First-principles data

With r2SCAN, we obtain for BaPd2Au in R-3m a formation energy per atom of -0.57 eV/atom.